{"formula": "aqueous-phase [Fe(NH3)2(H2O)4]3+", "case": "octahedral, S = 5/2", "xc": "ωB97M-V/SMD//B3LYP-D4 with no outer waters", "Wiberg bond order from Fe to ammonia": 0.32, "lowest Wiberg bond order from Fe to water": 0.22, "highest Wiberg bond order from Fe to water": 0.25}